With r²SCAN + T-matrix and Boltzmann transport, we obtain for the Pb_Si defect in 4H-SiC (P63mc, hexagonal) (4H, Si h-site, charge state 0, defect density 1e20 cm-3, isotropic average) (remark: this method missed its lab check) a relative lowering of the 300 K lattice thermal conductivity of 68 % and a Δ(1/κ) at 300 K of 5.0 m K/kW. With PBEsol (partly with r²SCAN force constants) + T-matrix and Boltzmann transport, we obtain for F on N's site in BN (F-43m) (charge +2, no free-carrier scattering, 1e20 defects/cm³) (remark: the same calculation in r2SCAN missed its lab check on dopants that give free carriers; the defect's scattering is probably a little low) a relative lowering of the 300 K lattice thermal conductivity of 49 % and a Δ(1/κ) at 300 K of 1.1 m K/kW. Calculations on the Cl_P defect in GaP ([defect] = 1×10²⁰ cm⁻³, q = +2, ignoring scattering from mobile carriers) with r²SCAN + T-matrix and Boltzmann transport (remark: this method missed its lab check on dopants that give free carriers; the defect's scattering is probably a little low) yield a relative lowering of the 300 K lattice thermal conductivity of 65 % and a Δ(1/κ) at 300 K of 18 m K/kW. With r²SCAN + T-matrix and Boltzmann transport, we obtain for Zn on Ge's site in zinc-blende GeSi (F-43m) (ordered model, charge -2, no free-carrier scattering, 1e20 defects/cm³) (remark: this method missed its lab check on dopants that give free carriers; the real, disordered material conducts heat much less well) a relative lowering of the 300 K lattice thermal conductivity of 30 % and a Δ(1/κ) at 300 K of 3.4 m K/kW. With HSE06 (partly with r²SCAN force constants) + T-matrix and Boltzmann transport, we obtain for the B_i defect in C (Fd-3m, cubic) (charge-neutral paramagnetic centers with 1 unpaired electron, N_def = 1×10^20 cm^-3) (remark: the same calculation in r2SCAN missed its lab check; leaves out scattering by the defect's spin or reorientation; from a small supercell, whose images affect the defect strongly) a relative lowering of the 300 K lattice thermal conductivity of 73 % and a Δ(1/κ) at 300 K of 1.0 m K/kW. Calculations on the P_N defect in AlN (charge state 0, defect concentration 1×10²⁰ cm⁻³, orientational average) with PBEsol (partly with r²SCAN force constants) + T-matrix and Boltzmann transport (remark: the same calculation in r2SCAN missed its lab check) yield a relative lowering of the 300 K lattice thermal conductivity of 48 % and a Δ(1/κ) at 300 K of 2.9 m K/kW. With PBEsol (partly with r²SCAN force constants) + T-matrix and Boltzmann transport, we obtain for the As_O defect in ZnO (charge q = 0, spin moment 1 μB, n_def = 1×10²⁰ cm⁻³, orientationally averaged) (remark: the same calculation in r2SCAN missed its lab check; leaves out scattering by the defect's spin or reorientation; sensitive to a small gap between the defect's levels) a relative lowering of the 300 K lattice thermal conductivity of 50 % and a Δ(1/κ) at 300 K of 21 m K/kW. Calculations on the P_Ga defect in GaAs ([defect] = 1×10²⁰ cm⁻³, q = +2, ignoring scattering from mobile carriers) with r²SCAN + T-matrix and Boltzmann transport (remark: this method missed its lab check on dopants that give free carriers; the defect's scattering is probably a little low) yield a relative lowering of the 300 K lattice thermal conductivity of 24 % and a Δ(1/κ) at 300 K of 7.4 m K/kW. With r²SCAN + T-matrix and Boltzmann transport, we obtain for the Sb_Ga defect in GaN (charge state 0, defect concentration 1×10²⁰ cm⁻³, orientational average) (remark: this method missed its lab check) a relative lowering of the 300 K lattice thermal conductivity of 64 % and a Δ(1/κ) at 300 K of 7.3 m K/kW. With r²SCAN + T-matrix and Boltzmann transport, we obtain for the N_P defect in InP (charge q = 0, n_def = 1×10²⁰ cm⁻³) (remark: this method missed its lab check) a relative lowering of the 300 K lattice thermal conductivity of 36 % and a Δ(1/κ) at 300 K of 8.6 m K/kW. With r²SCAN + T-matrix and Boltzmann transport, we obtain for the Sc_Zn defect in GaInZnO4 (R3m, rhombohedral) (ordered approximant, 1e20 defects/cc, each with charge +1, excl. free-carrier scattering, directional avg.) (remark: this method missed its lab check on dopants that give free carriers; the defect's scattering is probably a little low; the real, disordered material conducts heat much less well; probably a little high, from the phonon mesh) a relative lowering of the 300 K lattice thermal conductivity of 4.5 % and a Δ(1/κ) at 300 K of 1.9 m K/kW. Calculations on a vacancy on the O sublattice of monoclinic Ga2O3 (O site, CN = 4, q = +2, N_def = 1e20 cm^-3, no phonon-carrier scattering, directional avg.) with HSE06 (partly with r²SCAN force constants) + T-matrix and Boltzmann transport (remark: the same calculation in r2SCAN missed its lab check on dopants that give free carriers; the defect's scattering is probably a little low; probably a little high, from the phonon mesh; a lower structure may have been missed; this charge state may not be the stable one) yield a relative lowering of the 300 K lattice thermal conductivity of 17 % and a Δ(1/κ) at 300 K of 12 m K/kW. Calculations on the Nb_Si defect in Si (1E20 defects/cm3 of charge +1, Nb relaxes away from the ideal site, phonon scattering by carriers not included) with PBEsol (partly with r²SCAN force constants) + T-matrix and Boltzmann transport (remark: the same calculation in r2SCAN missed its lab check on dopants that give free carriers; from a small supercell, whose images affect the defect strongly) yield a relative lowering of the 300 K lattice thermal conductivity of 58 % and a Δ(1/κ) at 300 K of 10 m K/kW.